Relaxed structures from a DFT study of Ti at the coincidence interface of Cu(111) with O-terminated α-Al2O3(0001)

They can include metastable forms and reference structures, such as a clean host or a free molecule. Learned potentials proposed many of the starting structures, and made any amorphous part.

A periodic cell (Al32Cu90O60), relaxed in r2SCAN with the first 33 atoms held:
182
Lattice="8.8491 2.1896 0 -6.3208 6.5688 0 -5.0566 1.4597 24.2337" pbc="T T T"
Al -5.668 4.018 20.464
Al -1.266 5.081 20.464
Al -8.868 7.306 20.464
Al -4.425 8.388 20.479
Al -0.605 2.545 20.688
Al 3.775 3.622 20.688
Al -3.803 5.859 20.688
Al 0.632 6.928 20.709
O 2.323 3.228 21.606
O -3.418 7.313 21.606
O -5.859 8.053 21.606
O -2.062 2.115 21.668
O -4.718 2.909 21.668
O -0.275 4.017 21.669
O -2.702 4.812 21.668
O -5.242 5.409 21.669
O -1.436 9.169 21.669
O 1.787 5.976 21.751
O -7.97 6.215 21.751
O -0.77 6.404 21.751
Cu -3.16 3.279 22.769
Cu 0.541 5.309 23.058
Cu -6.769 5.469 23.058
Cu -0.724 7.817 23.058
Cu -5.756 3.238 23.263
Cu -1.898 5.547 23.263
Cu -8.148 7.62 23.263
Cu -0.692 3.242 23.363
Cu 1.855 3.245 23.362
Cu -4.363 5.435 23.363
Cu -5.639 7.639 23.362
Cu -10.747 7.728 23.363
Cu -3.169 7.71 23.362
Cu -3.159 3.28 0.87
Cu 0.629 1.133 1.052
Cu 3.128 1.064 1.053
Cu -0.651 3.285 1.06
Cu 1.937 3.263 1.052
Cu 4.441 3.295 1.059
Cu 6.926 3.295 1.067
Cu -4.417 5.449 1.06
Cu -1.894 5.436 1.067
Cu 0.65 5.463 1.14
Cu 3.19 5.487 1.066
Cu -0.644 7.648 1.14
Cu 1.895 7.676 1.14
Cu -0.632 0.384 3.145
Cu 3.179 2.538 3.11
Cu -1.902 2.569 3.106
Cu 0.641 2.567 3.111
Cu -3.166 4.72 3.106
Cu 1.924 4.732 3.144
Cu 4.452 4.739 3.104
Cu -4.436 6.924 3.112
Cu -1.909 6.912 3.145
Cu 5.7 2.554 3.151
Cu -0.634 4.742 3.151
Cu 0.637 6.929 3.187
Cu 3.166 6.921 3.151
Cu -0.619 1.837 5.185
Cu 1.907 1.819 5.157
Cu 4.447 1.822 5.189
Cu -4.417 3.991 5.201
Cu -1.899 4.019 5.202
Cu 0.635 4.018 5.189
Cu 3.187 3.999 5.183
Cu 5.716 4.015 5.2
Cu -5.682 6.186 5.189
Cu -3.167 6.189 5.185
Cu -0.636 6.207 5.219
Cu 1.906 6.182 5.218
Cu 0.657 8.395 5.218
Cu 0.661 1.062 7.212
Cu 1.885 3.28 7.21
Cu -3.129 7.68 7.212
Cu -1.846 1.087 7.283
Cu -3.144 3.278 7.285
Cu -0.639 3.292 7.261
Cu 4.466 3.292 7.259
Cu -4.411 5.439 7.263
Cu 3.157 5.44 7.283
Cu -1.897 5.497 7.285
Cu 0.61 5.475 7.275
Cu 1.923 7.622 7.276
Cu -0.593 7.685 7.276
Cu 0.596 2.437 9.241
Cu 3.118 2.655 9.241
Cu -4.28 6.93 9.247
Cu -1.891 2.496 9.346
Cu -3.095 4.749 9.348
Cu 1.763 4.704 9.319
Cu 4.404 4.777 9.345
Cu -6.831 6.816 9.322
Cu -1.832 7.07 9.323
Cu 5.733 2.608 9.369
Cu -5.635 4.687 9.371
Cu -0.68 4.726 9.37
Cu 0.648 6.928 9.379
Cu -1.048 1.22 11.402
Cu -1.739 3.699 11.425
Cu 5.35 4.026 11.424
Cu -4.229 4.292 11.425
Cu 2.862 4.658 11.4
Cu 0.363 5.461 11.43
Cu -2.437 6.133 11.4
Cu 2.048 7.421 11.432
Cu -0.497 7.899 11.43
Cu 0.914 3.09 11.462
Cu -5.033 6.908 11.46
Cu -2.836 8.594 11.461
O 0.417 1.582 12.792
O -2.035 2.157 12.831
O 4.857 2.639 12.816
O 2.431 3.218 12.791
O -0.294 3.973 12.818
O -2.752 4.814 12.832
O 4.156 5.054 12.832
O -5.194 5.413 12.815
O 1.696 5.934 12.8
O -0.761 6.503 12.798
O -3.48 7.225 12.793
O 0.962 8.346 12.799
Al -5.695 4.004 13.824
Al -1.265 5.112 13.824
Al -8.842 7.289 13.824
Al -4.425 8.388 13.816
Al 0.632 6.928 14.043
Al -0.634 2.559 14.052
Al 3.802 3.64 14.052
Al -3.801 5.827 14.052
O -3.522 1.737 15.042
O 0.903 2.838 15.029
O -1.645 3.736 15.042
O -4.314 4.362 15.042
O 2.777 4.823 15.036
O -6.689 5.022 15.039
O 0.114 5.463 15.04
O -2.263 6.123 15.035
O -4.811 7.018 15.029
O -7.467 7.648 15.035
O -0.378 8.109 15.039
O -3.045 8.738 15.029
Al -3.161 3.279 15.925
Al 1.262 4.375 15.925
Al -6.321 6.56 15.925
Al -1.894 7.659 15.925
Al -5.691 4.006 16.389
Al -1.265 5.106 16.39
Al -8.847 7.292 16.39
Al -4.425 8.388 16.385
O -2.184 2.268 17.247
O -4.524 2.938 17.247
O 2.241 3.366 17.237
O -0.1 4.039 17.248
O -2.774 4.63 17.247
O -5.349 5.549 17.248
O -3.257 7.316 17.237
O -5.937 7.913 17.237
O -1.504 9.007 17.248
O 1.651 5.727 17.257
O -7.687 6.222 17.257
O -0.918 6.646 17.257
Al -0.629 2.549 18.125
Al 3.791 3.641 18.125
Al -3.794 5.836 18.125
Al 0.632 6.928 18.138
Al -3.161 3.279 18.585
Al 1.268 4.371 18.593
Al -6.321 6.567 18.593
Al -1.9 7.656 18.593
O 0.749 2.866 19.429
O -4.758 6.871 19.429
O -2.945 8.858 19.429
O -3.677 1.783 19.459
O -1.607 3.579 19.459
O -4.197 4.474 19.459
O 2.821 4.695 19.456
O -6.837 5.074 19.487
O 0.233 5.565 19.487
O -2.396 6.149 19.456
O -7.378 7.75 19.456
O -0.349 7.955 19.487

A periodic cell (Al32Cu90O60), relaxed in r2SCAN with the first 33 atoms held:
182
Lattice="8.8491 2.1896 0 -6.3208 6.5688 0 -5.0566 1.4597 24.2337" pbc="T T T"
Al -5.668 4.018 20.464
Al -1.266 5.081 20.464
Al -8.868 7.306 20.464
Al -4.425 8.388 20.479
Al -0.605 2.545 20.688
Al 3.775 3.622 20.688
Al -3.803 5.859 20.688
Al 0.632 6.928 20.709
O 2.323 3.228 21.606
O -3.418 7.313 21.606
O -5.859 8.053 21.606
O -2.062 2.115 21.668
O -4.718 2.909 21.668
O -0.275 4.017 21.669
O -2.702 4.812 21.668
O -5.242 5.409 21.669
O -1.436 9.169 21.669
O 1.787 5.976 21.751
O -7.97 6.215 21.751
O -0.77 6.404 21.751
Cu -3.16 3.279 22.769
Cu 0.541 5.309 23.058
Cu -6.769 5.469 23.058
Cu -0.724 7.817 23.058
Cu -5.756 3.238 23.263
Cu -1.898 5.547 23.263
Cu -8.148 7.62 23.263
Cu -0.692 3.242 23.363
Cu 1.855 3.245 23.362
Cu -4.363 5.435 23.363
Cu -5.639 7.639 23.362
Cu -10.747 7.728 23.363
Cu -3.169 7.71 23.362
Cu -3.16 3.283 0.87
Cu 0.627 1.135 1.052
Cu 3.126 1.066 1.052
Cu -0.652 3.287 1.06
Cu 1.936 3.265 1.053
Cu 4.44 3.297 1.059
Cu 6.924 3.297 1.066
Cu -1.895 5.439 1.067
Cu -4.418 5.451 1.061
Cu 0.649 5.465 1.14
Cu 3.189 5.489 1.066
Cu -0.645 7.65 1.14
Cu 1.894 7.677 1.14
Cu -0.635 0.387 3.145
Cu 3.177 2.541 3.111
Cu -1.905 2.572 3.105
Cu 0.639 2.571 3.111
Cu -3.169 4.723 3.107
Cu 1.922 4.736 3.145
Cu 4.45 4.743 3.105
Cu -4.439 6.928 3.112
Cu -1.911 6.916 3.145
Cu 5.698 2.558 3.151
Cu -0.637 4.746 3.151
Cu 0.635 6.932 3.187
Cu 3.164 6.925 3.151
Cu -0.623 1.842 5.184
Cu 1.903 1.823 5.157
Cu 4.443 1.827 5.189
Cu -4.42 3.996 5.202
Cu -1.903 4.024 5.201
Cu 0.631 4.022 5.189
Cu 3.183 4.003 5.184
Cu 5.713 4.02 5.2
Cu -5.686 6.191 5.189
Cu -3.17 6.194 5.186
Cu -0.639 6.211 5.219
Cu 1.902 6.187 5.218
Cu 0.653 8.4 5.218
Cu 0.657 1.068 7.211
Cu 1.881 3.286 7.21
Cu -3.133 7.686 7.212
Cu -1.851 1.092 7.282
Cu -3.148 3.284 7.285
Cu -0.644 3.298 7.26
Cu 4.462 3.298 7.259
Cu -4.415 5.445 7.263
Cu 3.153 5.445 7.284
Cu -1.901 5.502 7.285
Cu 0.607 5.479 7.275
Cu 1.919 7.627 7.275
Cu -0.596 7.69 7.276
Cu 0.589 2.444 9.24
Cu 3.113 2.662 9.243
Cu -4.286 6.939 9.248
Cu -1.895 2.5 9.345
Cu 1.76 4.71 9.32
Cu -3.099 4.755 9.349
Cu 4.402 4.782 9.345
Cu -6.835 6.82 9.32
Cu -1.837 7.076 9.322
Cu 5.728 2.611 9.369
Cu -5.637 4.692 9.372
Cu -0.685 4.731 9.37
Cu 0.644 6.931 9.379
Cu -1.044 1.22 11.402
Cu -1.737 3.696 11.425
Cu 5.351 4.024 11.423
Cu -4.226 4.288 11.427
Cu 2.865 4.653 11.399
Cu 0.363 5.458 11.431
Cu -2.428 6.129 11.4
Cu 2.046 7.42 11.431
Cu -0.496 7.901 11.43
Cu 0.918 3.087 11.461
Cu -5.03 6.9 11.463
Cu -2.836 8.589 11.46
O 0.417 1.581 12.792
O -2.035 2.155 12.831
O 4.857 2.638 12.815
O 2.431 3.217 12.79
O -0.293 3.972 12.818
O -2.751 4.813 12.833
O 4.156 5.052 12.833
O -5.194 5.412 12.816
O 1.697 5.933 12.8
O -0.761 6.503 12.798
O -3.481 7.223 12.792
O 0.962 8.345 12.8
Al -5.695 4.002 13.824
Al -1.264 5.111 13.824
Al -8.842 7.288 13.824
Al -4.424 8.387 13.816
Al 0.633 6.926 14.043
Al -0.633 2.557 14.052
Al 3.802 3.638 14.052
Al -3.8 5.825 14.052
O -3.521 1.736 15.042
O 0.903 2.837 15.029
O -1.645 3.735 15.042
O -4.314 4.361 15.042
O 2.777 4.822 15.036
O -6.689 5.021 15.04
O 0.114 5.462 15.04
O -2.263 6.122 15.036
O -4.811 7.016 15.029
O -7.467 7.647 15.035
O -0.378 8.108 15.04
O -3.045 8.737 15.028
Al -3.16 3.277 15.925
Al 1.262 4.374 15.925
Al -6.321 6.559 15.925
Al -1.894 7.658 15.925
Al -5.69 4.006 16.39
Al -1.265 5.105 16.39
Al -8.846 7.291 16.39
Al -4.425 8.387 16.385
O -2.183 2.268 17.247
O -4.524 2.937 17.247
O 2.241 3.365 17.237
O -0.1 4.038 17.248
O -2.774 4.629 17.247
O -5.349 5.548 17.248
O -3.257 7.315 17.237
O -5.936 7.912 17.237
O -1.503 9.006 17.248
O 1.652 5.726 17.257
O -7.687 6.221 17.257
O -0.918 6.645 17.257
Al -0.629 2.548 18.125
Al 3.791 3.64 18.125
Al -3.794 5.835 18.125
Al 0.632 6.927 18.138
Al -3.16 3.278 18.585
Al 1.268 4.371 18.593
Al -6.321 6.567 18.593
Al -1.9 7.655 18.593
O 0.749 2.865 19.429
O -4.758 6.871 19.429
O -2.945 8.857 19.429
O -3.677 1.782 19.459
O -1.607 3.579 19.459
O -4.197 4.474 19.459
O 2.821 4.695 19.456
O -6.837 5.074 19.487
O 0.233 5.564 19.487
O -2.396 6.148 19.456
O -7.378 7.75 19.456
O -0.349 7.955 19.487

A periodic cell (Al32Cu90O60Ti, net moment 0.9 μB), relaxed in r2SCAN with the first 33 atoms held:
183
Lattice="8.8491 2.1896 0 -6.3208 6.5688 0 -5.0566 1.4597 24.2337" pbc="T T T"
Al -5.668 4.018 20.464
Al -1.266 5.081 20.464
Al -8.868 7.306 20.464
Al -4.425 8.388 20.479
Al -0.605 2.545 20.688
Al 3.775 3.622 20.688
Al -3.803 5.859 20.688
Al 0.632 6.928 20.709
O 2.323 3.228 21.606
O -3.418 7.313 21.606
O -5.859 8.053 21.606
O -2.062 2.115 21.668
O -4.718 2.909 21.668
O -0.275 4.017 21.669
O -2.702 4.812 21.668
O -5.242 5.409 21.669
O -1.436 9.169 21.669
O 1.787 5.976 21.751
O -7.97 6.215 21.751
O -0.77 6.404 21.751
Cu -3.16 3.279 22.769
Cu 0.541 5.309 23.058
Cu -6.769 5.469 23.058
Cu -0.724 7.817 23.058
Cu -5.756 3.238 23.263
Cu -1.898 5.547 23.263
Cu -8.148 7.62 23.263
Cu -0.692 3.242 23.363
Cu 1.855 3.245 23.362
Cu -4.363 5.435 23.363
Cu -5.639 7.639 23.362
Cu -10.747 7.728 23.363
Cu -3.169 7.71 23.362
Cu -3.159 3.288 0.848
Cu 0.631 1.143 1.029
Cu 3.125 1.073 1.034
Cu -0.651 3.291 1.04
Cu 1.939 3.269 1.036
Cu 4.44 3.303 1.039
Cu 6.922 3.303 1.044
Cu -1.893 5.442 1.047
Cu -4.416 5.458 1.04
Cu 3.193 5.497 1.045
Cu 0.652 5.469 1.118
Cu -0.645 7.654 1.117
Cu 1.896 7.684 1.115
Cu -0.633 0.397 3.098
Cu -1.906 2.582 3.058
Cu 0.646 2.576 3.074
Cu 3.179 2.555 3.079
Cu 5.696 2.567 3.108
Cu -3.164 4.736 3.063
Cu 1.927 4.748 3.105
Cu -0.629 4.752 3.106
Cu 4.451 4.757 3.063
Cu -4.431 6.944 3.075
Cu -1.906 6.928 3.104
Cu 0.639 6.942 3.135
Cu 3.17 6.942 3.106
Cu -0.625 1.847 5.115
Cu 1.915 1.844 5.124
Cu 4.435 1.844 5.136
Cu -4.415 4.026 5.134
Cu -1.896 4.035 5.128
Cu 0.647 4.022 5.128
Cu 3.181 4.033 5.135
Cu 5.705 4.035 5.13
Cu -5.67 6.226 5.124
Cu -3.153 6.216 5.128
Cu -0.625 6.217 5.145
Cu 1.915 6.217 5.147
Cu 0.646 8.412 5.145
Cu -1.884 1.109 7.178
Cu 0.652 1.126 7.155
Cu -3.149 3.306 7.181
Cu -0.63 3.288 7.152
Cu 1.916 3.309 7.186
Cu 4.433 3.32 7.179
Cu -4.39 5.5 7.173
Cu -1.879 5.502 7.187
Cu 0.657 5.472 7.156
Cu 3.173 5.506 7.206
Cu -3.131 7.69 7.184
Cu -0.633 7.685 7.17
Cu 1.943 7.703 7.159
Cu 0.687 6.96 9.095
Cu -1.895 2.569 9.228
Cu 0.632 2.606 9.204
Cu 3.194 2.572 9.242
Cu 5.651 2.582 9.207
Cu -3.118 4.745 9.235
Cu -0.605 4.702 9.168
Cu -5.598 4.832 9.241
Cu 4.446 4.788 9.246
Cu -6.902 6.987 9.23
Cu -4.418 6.991 9.191
Cu 1.909 4.754 9.277
Cu -1.887 6.96 9.323
Cu -0.376 6.053 11.039
Cu 0.579 8.383 11.04
Cu 1.845 1.9 11.137
Cu 2.037 6.355 11.115
Cu -0.656 1.999 11.245
Cu 3.331 4 11.231
Cu -3.476 6.087 11.182
Cu -3.119 1.836 11.276
Cu -1.845 4.069 11.313
Cu -4.353 3.966 11.389
Cu -6 6.427 11.646
Cu 1.042 4.229 11.715
Ti -1.873 7.826 12.06
O -2.004 2.123 12.824
O 2.434 3.158 12.776
O -0.397 3.957 12.839
O -2.76 4.882 12.816
O -5.86 8.087 12.798
O 4.874 2.693 12.931
O 4.119 4.987 12.87
O -5.12 5.351 12.865
O 1.611 5.864 12.893
O -0.841 6.59 12.873
O -3.387 7.255 12.859
O 0.978 8.312 12.864
Al -5.72 3.965 13.817
Al -1.305 5.088 13.854
Al -8.758 7.307 13.863
Al -4.45 8.395 13.853
Al -0.642 2.559 14.038
Al 3.793 3.674 14.131
Al -3.815 5.768 14.105
Al 0.661 6.929 14.075
O 0.894 2.842 15.032
O -4.801 7.011 15.041
O -3.045 8.739 15.046
O -3.504 1.729 15.077
O -1.656 3.729 15.065
O -4.323 4.326 15.073
O 2.761 4.816 15.078
O -6.676 5.016 15.063
O 0.091 5.465 15.051
O -2.277 6.121 15.06
O -7.442 7.66 15.071
O -0.372 8.109 15.059
Al 1.241 4.376 15.946
Al -6.312 6.553 15.947
Al -3.158 3.268 15.957
Al -1.889 7.658 15.956
Al -5.692 4 16.406
Al -1.272 5.102 16.409
Al -8.844 7.291 16.416
Al -4.424 8.386 16.41
O 2.236 3.364 17.248
O -3.257 7.314 17.249
O -5.934 7.91 17.249
O -2.183 2.265 17.269
O -4.525 2.933 17.266
O -0.104 4.036 17.257
O -2.776 4.627 17.262
O -5.347 5.545 17.259
O 1.645 5.725 17.268
O -7.684 6.218 17.269
O -0.92 6.644 17.269
O -1.505 9.004 17.262
Al -0.628 2.546 18.136
Al 3.787 3.639 18.136
Al -3.794 5.833 18.136
Al 0.631 6.927 18.148
Al -3.162 3.276 18.601
Al 1.267 4.372 18.605
Al -6.32 6.565 18.606
Al -1.901 7.654 18.609
O 0.749 2.864 19.43
O -4.756 6.871 19.431
O -2.947 8.857 19.431
O -3.679 1.78 19.463
O -1.606 3.579 19.463
O -4.198 4.474 19.463
O 2.821 4.695 19.458
O -6.837 5.072 19.488
O 0.231 5.565 19.488
O -2.397 6.146 19.458
O -7.378 7.75 19.458
O -0.348 7.955 19.488

A periodic cell (Al32Cu90O60), relaxed in r2SCAN with the first 33 atoms held:
182
Lattice="8.8491 2.1896 0 -6.3208 6.5688 0 -5.0566 1.4597 24.2337" pbc="T T T"
Al -5.668 4.018 20.464
Al -1.266 5.081 20.464
Al -8.868 7.306 20.464
Al -4.425 8.388 20.479
Al -0.605 2.545 20.688
Al 3.775 3.622 20.688
Al -3.803 5.859 20.688
Al 0.632 6.928 20.709
O 2.323 3.228 21.606
O -3.418 7.313 21.606
O -5.859 8.053 21.606
O -2.062 2.115 21.668
O -4.718 2.909 21.668
O -0.275 4.017 21.669
O -2.702 4.812 21.668
O -5.242 5.409 21.669
O -1.436 9.169 21.669
O 1.787 5.976 21.751
O -7.97 6.215 21.751
O -0.77 6.404 21.751
Cu -3.16 3.279 22.769
Cu 0.541 5.309 23.058
Cu -6.769 5.469 23.058
Cu -0.724 7.817 23.058
Cu -5.756 3.238 23.263
Cu -1.898 5.547 23.263
Cu -8.148 7.62 23.263
Cu -0.692 3.242 23.363
Cu 1.855 3.245 23.362
Cu -4.363 5.435 23.363
Cu -5.639 7.639 23.362
Cu -10.747 7.728 23.363
Cu -3.169 7.71 23.362
Cu -3.161 3.28 0.864
Cu 0.628 1.132 1.049
Cu 3.126 1.066 1.049
Cu 1.933 3.262 1.05
Cu -0.651 3.282 1.055
Cu 4.435 3.295 1.054
Cu 6.921 3.295 1.06
Cu -1.894 5.435 1.06
Cu -4.418 5.452 1.054
Cu 0.648 5.462 1.13
Cu 3.188 5.489 1.06
Cu -0.647 7.648 1.13
Cu 1.893 7.677 1.129
Cu -0.637 0.382 3.132
Cu 3.167 2.54 3.11
Cu -1.906 2.564 3.09
Cu 0.639 2.559 3.11
Cu 5.687 2.552 3.134
Cu -3.166 4.723 3.09
Cu -0.632 4.736 3.134
Cu 1.918 4.734 3.131
Cu 4.443 4.742 3.09
Cu -4.434 6.93 3.11
Cu -1.91 6.913 3.132
Cu 3.165 6.93 3.134
Cu 0.633 6.929 3.158
Cu -0.63 1.821 5.175
Cu 1.901 1.82 5.184
Cu 4.417 1.822 5.177
Cu -4.419 4.006 5.169
Cu -1.896 4.009 5.169
Cu 0.64 3.998 5.177
Cu 3.166 4.011 5.175
Cu 5.695 4.013 5.168
Cu -5.676 6.208 5.176
Cu -3.156 6.196 5.175
Cu -0.63 6.195 5.181
Cu 1.904 6.199 5.18
Cu 0.635 8.391 5.18
Cu -1.901 1.079 7.237
Cu -3.154 3.279 7.233
Cu -0.63 3.254 7.227
Cu 4.413 3.297 7.226
Cu 0.65 5.443 7.206
Cu -4.393 5.476 7.226
Cu -1.874 5.463 7.238
Cu 3.164 5.484 7.238
Cu -0.651 7.661 7.206
Cu 1.92 7.679 7.206
Cu 0.641 1.091 7.259
Cu 1.904 3.276 7.26
Cu -3.155 7.659 7.259
Cu 0.641 6.928 9.147
Cu -1.907 2.531 9.297
Cu 3.158 2.515 9.334
Cu 0.675 2.555 9.334
Cu 5.615 2.559 9.252
Cu -3.128 4.731 9.299
Cu -0.59 4.662 9.254
Cu 1.917 4.723 9.333
Cu -5.63 4.805 9.254
Cu 4.426 4.763 9.299
Cu -6.938 6.945 9.332
Cu -1.906 6.924 9.333
Cu -4.439 6.954 9.331
Cu -0.493 6.059 11.133
Cu 1.961 6.383 11.133
Cu 0.452 8.344 11.131
Cu -0.613 2.017 11.291
Cu 3.33 3.897 11.293
Cu -3.334 6.113 11.291
Cu -3.17 1.813 11.369
Cu -4.413 4.025 11.373
Cu -1.876 3.999 11.37
Cu 1.046 4.185 11.738
Cu -6.04 6.468 11.738
Cu -1.944 7.944 11.74
O 0.409 1.542 12.803
O -1.994 2.15 12.826
O 4.898 2.756 12.826
O 2.403 3.249 12.803
O -0.41 3.95 12.827
O -2.762 4.851 12.825
O 4.13 5.025 12.827
O -5.112 5.322 12.827
O -3.437 7.236 12.803
O 1.639 5.856 12.893
O -7.789 6.146 12.894
O -0.798 6.594 12.893
Al -4.422 8.388 13.735
Al -5.716 3.965 13.84
Al -1.286 5.15 13.84
Al -8.795 7.291 13.84
Al 0.633 6.929 14.042
Al -0.635 2.555 14.084
Al 3.802 3.646 14.084
Al -3.793 5.826 14.084
O 0.913 2.846 15.009
O -4.82 7.022 15.009
O -3.042 8.728 15.009
O -3.51 1.74 15.056
O -1.651 3.744 15.056
O -4.316 4.353 15.056
O 2.788 4.814 15.074
O -6.682 5.013 15.058
O 0.104 5.463 15.058
O -2.274 6.12 15.074
O -7.462 7.661 15.075
O -0.371 8.119 15.058
Al -3.159 3.279 15.938
Al 1.256 4.375 15.932
Al -6.316 6.555 15.932
Al -1.89 7.665 15.932
Al -5.689 4.005 16.401
Al -1.266 5.107 16.401
Al -8.844 7.294 16.401
Al -4.424 8.388 16.355
O 2.238 3.359 17.236
O -3.26 7.322 17.236
O -5.928 7.913 17.236
O -2.184 2.269 17.263
O -4.523 2.939 17.263
O -0.1 4.037 17.256
O -2.773 4.629 17.263
O -5.346 5.549 17.256
O 1.651 5.725 17.27
O -7.684 6.222 17.27
O -0.919 6.648 17.27
O -1.504 9.009 17.256
Al -0.625 2.545 18.126
Al 3.786 3.64 18.126
Al -3.791 5.841 18.126
Al 0.633 6.928 18.142
Al -3.16 3.279 18.592
Al 1.267 4.37 18.594
Al -6.318 6.567 18.594
Al -1.9 7.658 18.594
O 0.75 2.866 19.434
O -4.757 6.872 19.434
O -2.945 8.857 19.434
O -3.678 1.783 19.467
O -1.606 3.579 19.467
O -4.197 4.475 19.467
O 2.819 4.694 19.461
O -6.836 5.075 19.493
O 0.234 5.564 19.493
O -2.396 6.152 19.461
O -7.375 7.75 19.461
O -0.35 7.955 19.493

A periodic cell (Al32Cu90O60), relaxed in r2SCAN with the first 33 atoms held:
182
Lattice="8.8491 2.1896 0 -6.3208 6.5688 0 -5.0566 1.4597 24.2337" pbc="T T T"
Al -5.668 4.018 20.464
Al -1.266 5.081 20.464
Al -8.868 7.306 20.464
Al -4.425 8.388 20.479
Al -0.605 2.545 20.688
Al 3.775 3.622 20.688
Al -3.803 5.859 20.688
Al 0.632 6.928 20.709
O 2.323 3.228 21.606
O -3.418 7.313 21.606
O -5.859 8.053 21.606
O -2.062 2.115 21.668
O -4.718 2.909 21.668
O -0.275 4.017 21.669
O -2.702 4.812 21.668
O -5.242 5.409 21.669
O -1.436 9.169 21.669
O 1.787 5.976 21.751
O -7.97 6.215 21.751
O -0.77 6.404 21.751
Cu -3.16 3.279 22.769
Cu 0.541 5.309 23.058
Cu -6.769 5.469 23.058
Cu -0.724 7.817 23.058
Cu -5.756 3.238 23.263
Cu -1.898 5.547 23.263
Cu -8.148 7.62 23.263
Cu -0.692 3.242 23.363
Cu 1.855 3.245 23.362
Cu -4.363 5.435 23.363
Cu -5.639 7.639 23.362
Cu -10.747 7.728 23.363
Cu -3.169 7.71 23.362
Cu -3.214 3.248 0.863
Cu 3.069 1.036 1.034
Cu 1.881 3.225 1.044
Cu -0.703 3.251 1.048
Cu 0.567 1.094 1.062
Cu 4.382 3.264 1.06
Cu 6.868 3.265 1.056
Cu -4.47 5.418 1.053
Cu -1.946 5.402 1.052
Cu 0.597 5.431 1.128
Cu 3.134 5.453 1.068
Cu -0.702 7.617 1.129
Cu 1.841 7.643 1.13
Cu -0.749 0.313 3.132
Cu -2.013 2.504 3.086
Cu 0.53 2.495 3.104
Cu 3.057 2.472 3.101
Cu 5.578 2.494 3.135
Cu -3.271 4.657 3.086
Cu -0.738 4.676 3.124
Cu 1.812 4.666 3.127
Cu 4.338 4.678 3.101
Cu -2.02 6.849 3.125
Cu -4.543 6.862 3.108
Cu 3.061 6.86 3.132
Cu 0.525 6.866 3.159
Cu -0.79 1.717 5.161
Cu 1.737 1.721 5.175
Cu 4.253 1.728 5.166
Cu -2.05 3.925 5.163
Cu 0.483 3.906 5.158
Cu 3.018 3.912 5.162
Cu 5.545 3.926 5.181
Cu -5.841 6.096 5.173
Cu -3.32 6.1 5.179
Cu -0.791 6.104 5.181
Cu 1.746 6.1 5.173
Cu 4.279 6.102 5.179
Cu 0.462 8.304 5.182
Cu 0.428 0.926 7.233
Cu -0.831 3.111 7.182
Cu -3.332 3.176 7.244
Cu 1.71 3.172 7.223
Cu 4.234 3.172 7.218
Cu 0.446 5.314 7.203
Cu 2.958 5.351 7.219
Cu -0.889 7.545 7.211
Cu 1.658 7.55 7.195
Cu 6.74 3.148 7.268
Cu -4.611 5.345 7.256
Cu -2.097 5.353 7.254
Cu -3.377 7.528 7.257
Cu 0.453 2.371 9.202
Cu 2.967 2.428 9.243
Cu -0.86 4.457 9.178
Cu 4.209 4.65 9.238
Cu 0.271 6.738 9.16
Cu 2.825 6.863 9.185
Cu -2.145 2.374 9.346
Cu -0.941 8.934 9.328
Cu -3.417 4.56 9.384
Cu 1.693 4.633 9.427
Cu -2.188 6.735 9.391
Cu -7.237 6.763 9.368
Cu -4.698 6.776 9.371
Cu 1.809 1.883 11.226
Cu -5.285 3.883 11.208
Cu -0.84 5.564 11.179
Cu -2.297 0.846 11.274
Cu -0.611 2.864 11.26
Cu 3.83 3.545 11.3
Cu 1.225 6.992 11.252
Cu -3.564 5.923 11.373
Cu -3.006 3.299 11.722
Cu -6.188 6.641 11.731
Cu -1.784 7.774 11.727
Cu 1.339 4.418 11.856
O 0.49 1.63 12.79
O -1.947 2.152 12.829
O 4.91 2.704 12.828
O -4.673 2.883 12.808
O 2.485 3.23 12.824
O -0.271 3.996 12.838
O -2.699 4.874 12.815
O -5.108 5.42 12.783
O -7.833 6.185 12.784
O -0.711 6.553 12.829
O -3.405 7.267 12.824
O 1.732 5.987 12.855
Al -5.635 4.038 13.829
Al -1.241 5.141 13.826
Al -8.796 7.315 13.842
Al -4.372 8.402 13.837
Al -0.583 2.578 14.063
Al 3.84 3.668 14.069
Al -3.755 5.852 14.065
Al 0.667 6.953 14.053
O 0.942 2.856 15.044
O -1.615 3.755 15.043
O 2.813 4.85 15.044
O -6.648 5.05 15.043
O 0.144 5.482 15.048
O -4.776 7.035 15.042
O -7.428 7.669 15.045
O -0.343 8.133 15.044
O -3.484 1.761 15.05
O -4.276 4.384 15.05
O -2.229 6.14 15.055
O -3.007 8.763 15.053
Al -3.128 3.299 15.935
Al 1.292 4.396 15.934
Al -6.288 6.578 15.938
Al -1.862 7.676 15.939
Al -5.666 4.022 16.395
Al -1.239 5.121 16.393
Al -8.82 7.309 16.401
Al -4.398 8.404 16.398
O 2.261 3.382 17.246
O -3.235 7.328 17.248
O -5.914 7.925 17.246
O -2.162 2.282 17.253
O -4.502 2.95 17.252
O -0.079 4.051 17.253
O -2.75 4.642 17.254
O -5.328 5.561 17.256
O 1.674 5.742 17.261
O -7.665 6.233 17.262
O -0.896 6.659 17.263
O -1.479 9.02 17.256
Al -0.611 2.56 18.129
Al 3.809 3.652 18.129
Al -3.775 5.845 18.129
Al 0.65 6.938 18.142
Al -3.149 3.287 18.59
Al 1.279 4.379 18.597
Al -6.309 6.575 18.599
Al -1.889 7.663 18.599
O 0.757 2.872 19.433
O -4.749 6.876 19.432
O -2.937 8.863 19.431
O -3.67 1.79 19.461
O -1.598 3.583 19.461
O -4.191 4.479 19.461
O 2.83 4.701 19.458
O -6.83 5.08 19.49
O 0.24 5.569 19.488
O -2.388 6.154 19.459
O -7.372 7.755 19.458
O -0.34 7.96 19.489
